## bixbyite In2O3 (Ia-3), Ga–N defect pair (GaIn–NO), charge +3, spin 1, on the In site with 6 O at a mean 2.19 Å, about C1 symmetry, nucleus: In with 5 O at 2.08 to 2.17 Å, 2.9 Å from the atom with the most spin
DFT-HSE06 results
remark: the ground state is unsure; the isotropic part lacks core polarization
isotropic part of the ¹¹⁵In hyperfine interaction: -21.7 MHz
axial component of the ¹¹⁵In hyperfine tensor, (A∥ − a_iso)/2: 2.30 MHz

## Ge-I, In–vacancy defect pair (InGe–VGe), at the measured lattice, charge 0, spin 1/2, about C2h symmetry, nucleus: In with 6 Ge at 2.87 to 2.90 Å, part of the defect, 2.87 Å from the atom with the most spin
PBEsol on HSE06 geometries results
remark: probably depends on the cell's size; sensitive to the k-mesh; the isotropic part lacks core polarization
isotropic part of the ¹¹⁵In hyperfine interaction: 87.3 MHz
axial component of the ¹¹⁵In hyperfine tensor, (A∥ − a_iso)/2: -0.92 MHz

## InGaZnO4 (P2/m), W on In's site next to a vacancy of Ga, Ga and Zn ordered in rows, charge -1, spin 1/2, on the In site with 6 O at a mean 2.19 Å, about C1 symmetry, nucleus: In with 6 O at 2.13 to 2.31 Å, 3.34 Å from the atom with the most spin
PBEsol on HSE06 geometries results
remark: sensitive to the k-mesh; the isotropic part lacks core polarization
isotropic part of the ¹¹⁵In hyperfine interaction: 684 MHz
axial component of the ¹¹⁵In hyperfine tensor, (A∥ − a_iso)/2: 5.57 MHz

## zinc-blende InP (F-43m), Ge on P's site, charge 0, spin 1/2, about C1 symmetry, nucleus: In with 3 P at 2.56 to 2.57 Å and 1 Ge at 2.57 Å, 2.57 Å from the atom with the most spin
DD-PBE0 on HSE06 geometries results
remark: sensitive to the k-mesh; the isotropic part lacks core polarization
isotropic part of the ¹¹⁵In hyperfine interaction: -80.5 MHz
axial component of the ¹¹⁵In hyperfine tensor, (A∥ − a_iso)/2: -1.23 MHz

## beta-Ga2O3, Be–In defect pair (BeGa–InGa), charge 0, spin 1/2, on the Ga site with 4 O at a mean 1.84 Å and the Ga site with 6 O at a mean 2.00 Å, about C1 symmetry, nucleus: In with 6 O at 2.06 to 2.22 Å, part of the defect, 2.22 Å from the atom with the most spin
DFT-HSE06 results
remark: the isotropic part lacks core polarization
isotropic part of the ¹¹⁵In hyperfine interaction: -76.9 MHz
axial component of the ¹¹⁵In hyperfine tensor, (A∥ − a_iso)/2: -2.99 MHz

## Si-I, In–Te defect pair (InSi–TeSi), charge 0, spin 1/2, about C3v symmetry, nucleus: In with 3 Si at 2.50 Å and 1 Te at 2.85 Å, part of the defect, 4.35 Å from the atom with the most spin
PBEsol on HSE06 geometries results
remark: the cell is far too small for this state; the isotropic part lacks core polarization
isotropic part of the ¹¹⁵In hyperfine interaction: 34.5 MHz
axial component of the ¹¹⁵In hyperfine tensor, (A∥ − a_iso)/2: 4.40 MHz

## rutile SnO2 (P42/mnm), In–In defect pair (InSn–InSn), charge 0, spin 1, about Cs symmetry, nucleus: In with 6 O at 2.07 to 2.30 Å, part of the defect, 2.25 Å from the atom with the most spin
r2SCAN on HSE06 geometries results
remark: the isotropic part lacks core polarization
isotropic part of the ¹¹⁵In hyperfine interaction: -52.8 MHz
axial component of the ¹¹⁵In hyperfine tensor, (A∥ − a_iso)/2: -1.05 MHz

## HfO2 (Pca21), In on Hf's site, charge +1, spin 1, about C1 symmetry, nucleus: In with 7 O at 2.06 to 2.44 Å, part of the defect, 2.33 Å from the atom with the most spin
PBEsol on HSE06 geometries results
remark: a lower, rearranged state exists; the electron may be partly the host's own; the isotropic part lacks core polarization
isotropic part of the ¹¹⁵In hyperfine interaction: -61.6 MHz
axial component of the ¹¹⁵In hyperfine tensor, (A∥ − a_iso)/2: 0.76 MHz